Computed values

Within r2SCAN+rVV10, a C atom (in C6H10; bonded to 2 C, and to C of the surface) of reacted 3-hexyne (turned into C7H13 (with CH3 from the slab, on Si)) on CH3-functionalized a-SiO2 with 4.1 Si-CH3 sites per nm² (coverage 0.69 per nm²) (remark: one small patch, and a learned potential made the glass; other products may be lower) is found to have a minimum C–C bond length of 1.35 angstrom, a max. C-C bond distance of 1.51 angstrom, a C–C(surface) bond distance of 1.50 angstrom and a height above the topmost non-hydrogen atom of the adsorbate-free surface of -0.1 angstrom.